First-principles data

Task: estimate the DFT (r2SCAN) result for CrMo2Os6Si3 (Immm).
Answer: ΔH_f 0.01 eV/atom

Task: estimate the DFT-PBEsol result for Pt1 Rh1 Ti2 Zn2 (#187).
Answer: K_0 178 GPa

Q: What does DFT (LDA) give for alpha-SnSe (Pnma) (remark: without LO-TO splitting)?
A: The highest phonon wavenumber at q = 0 (without LO–TO splitting) is 184 cm-1.

Task: estimate the DFT (LDA) result for As1 B4 P1 Sb2 (#25).
Answer: ΔH_f 0.16 eV/atom